{"compound": "C1 Ge3 Hf1 Si2 Ta1", "space_group": "Cm", "method": "r2SCAN meta-GGA", "⟨d⟩ from the Ta site to its 2 NNs [angstrom]": 2.079}